α-lead monoxide by DFT (LDA) (remark: without LO-TO splitting) -> highest phonon wavenumber at q = 0 (without LO–TO splitting) 434 1/cm